PET-OMat-S (machine-learned potential) predicts that NbCo2Al in P4/mmm has a formation enthalpy of -0.3 eV per atom. DFT-HSE06 gives the (11-20) surface of SnGeTe2 in C2/m (8.6 Å film) a theoretical electronic band gap of 0.7 eV. WC predicts that the V_Ga⁰ defect in GaAl2Sb3 in Cm (supercell size: 36 atoms, reference: pure elements) (remark: doubtful: it includes the strain energy of another functional's geometry) has an energy of formation of 2.2 eV. PW91 predicts that the Ti_Ag⁰ defect in Sc2AgTiN4 in P-6m2 (supercell of 32 atoms) has an electronic density of states near the Fermi level (within about 0.4 eV) of 0.163 states/eV per atom.